Computed values

Crystal	Symmetry	Case	Method	Result
Ti2Mn2Ir2GeSi	P-4m2	193Ir Mössbauer spectrum	DFT-r2SCAN	quadrupolar splitting for Ir -0.48 mm/s; main component Vzz of the EFG tensor at Ir -2.89 ×10²¹ V/m²; iridium electric field gradient (EFG) asymmetry parameter 0.74
orthorhombic IrRhBa2	#38	193Ir Mössbauer spectrum	DFT-r2SCAN	quadrupolar splitting for Ir -0.29 mm/s; main component Vzz of the EFG tensor at Ir -1.86 ×10²¹ V/m²; iridium electric field gradient (EFG) asymmetry parameter 0.23
orthorhombic AuAgTi2	#51	197Au Mössbauer spectrum	DFT-r2SCAN	quadrupolar splitting for Au -2.00 mm/s; main component Vzz of the EFG tensor at Au -18.6 ×10²¹ V/m²; gold electric field gradient (EFG) asymmetry parameter 0.29
Y5Au2Te2	Cmce	197Au Mössbauer spectrum	r2SCAN+rVV10	quadrupolar splitting for Au 0.94 mm/s; main component Vzz of the EFG tensor at Au 8.81 ×10²¹ V/m²; gold electric field gradient (EFG) asymmetry parameter 0.18
monoclinic IrSc4Sb	#11	193Ir Mössbauer spectrum	DFT-r2SCAN	quadrupolar splitting for Ir -2.37 mm/s; main component Vzz of the EFG tensor at Ir -14.7 ×10²¹ V/m²; iridium electric field gradient (EFG) asymmetry parameter 0.53
orthorhombic Sn3Au2Ba3	#63	197Au Mössbauer spectrum	DFT-r2SCAN	quadrupolar splitting for Au 4.24 mm/s; main component Vzz of the EFG tensor at Au 39.2 ×10²¹ V/m²; gold electric field gradient (EFG) asymmetry parameter 0.34
orthorhombic In9Ir4Mg11	#65	193Ir Mössbauer spectrum	DFT-r2SCAN	quadrupolar splitting for Ir -0.53 mm/s; main component Vzz of the EFG tensor at Ir -3.44 ×10²¹ V/m²; iridium electric field gradient (EFG) asymmetry parameter 0.15
MoRh4Ir	Cmmm	193Ir Mössbauer spectrum	DFT-r2SCAN	quadrupolar splitting for Ir -0.85 mm/s; main component Vzz of the EFG tensor at Ir -5.22 ×10²¹ V/m²; iridium electric field gradient (EFG) asymmetry parameter 0.57
tetragonal IrMnYSi2	#119	193Ir Mössbauer spectrum	DFT-r2SCAN	quadrupolar splitting for Ir 0.37 mm/s; main component Vzz of the EFG tensor at Ir 2.40 ×10²¹ V/m²; iridium electric field gradient (EFG) asymmetry parameter 0.24
monoclinic AuYSe2	#7	197Au Mössbauer spectrum	DFT-r2SCAN	quadrupolar splitting for Au -3.10 mm/s; main component Vzz of the EFG tensor at Au -26.9 ×10²¹ V/m²; gold electric field gradient (EFG) asymmetry parameter 0.73
orthorhombic Au2AgCa	#59	197Au Mössbauer spectrum	DFT-r2SCAN	quadrupolar splitting for Au 0.47 mm/s; main component Vzz of the EFG tensor at Au 4.27 ×10²¹ V/m²; gold electric field gradient (EFG) asymmetry parameter 0.54
tetragonal Al2AuMn	#123	197Au Mössbauer spectrum	DFT-r2SCAN	quadrupolar splitting for Au 1.39 mm/s; main component Vzz of the EFG tensor at Au 13.1 ×10²¹ V/m²; gold electric field gradient (EFG) asymmetry parameter 0.00
tetragonal SnAu2Y5	#140	197Au Mössbauer spectrum	DFT-r2SCAN	quadrupolar splitting for Au 1.28 mm/s; main component Vzz of the EFG tensor at Au 11.9 ×10²¹ V/m²; gold electric field gradient (EFG) asymmetry parameter 0.24
orthorhombic IrBaGe2	#63	193Ir Mössbauer spectrum	DFT-r2SCAN	quadrupolar splitting for Ir 2.58 mm/s; main component Vzz of the EFG tensor at Ir 16.1 ×10²¹ V/m²; iridium electric field gradient (EFG) asymmetry parameter 0.51
orthorhombic In3Pd2Ir	#65	193Ir Mössbauer spectrum	DFT-r2SCAN	quadrupolar splitting for Ir 0.21 mm/s; main component Vzz of the EFG tensor at Ir 1.35 ×10²¹ V/m²; iridium electric field gradient (EFG) asymmetry parameter 0.24
tetragonal GaAuMg6	#139	197Au Mössbauer spectrum	DFT-r2SCAN	quadrupolar splitting for Au -0.58 mm/s; main component Vzz of the EFG tensor at Au -5.44 ×10²¹ V/m²; gold electric field gradient (EFG) asymmetry parameter 0.00